Computed values

formula & space group & system & method & remark & result \\
\hline
alpha-Al₂O₃ & R-3c & Hf–vacancy defect pair (HfAl–VO), charge -1, spin 1, about C1 symmetry, nucleus: O with 4 Al at 1.86 to 1.96 Å, 3.44 Å from the atom with the most spin & HSE06 & the ground state is unsure & p-projected spin magnetization within the atom's PAW sphere 0.014 electrons \\
Si–Si bond cleavage in the silicon cluster model Si(SiH₃)₂F-SiH₃ by HF₂⁻ in the presence of NH₄⁺ in aqueous solution & - & 3 more waters included explicitly, 1 mol dm⁻³ etchant with its components already associated, proceeds associatively & ωB97M-V/SMD//B3LYP-D4 & this method missed its lab check & activation free energy at 25 °C (largest rise from the reactants or any earlier minimum) 86.3 kJ mol⁻¹; log10 of the per-bond transition state theory rate in s⁻¹ at 25 °C with 1 M preformed etchant complex -2.3 \\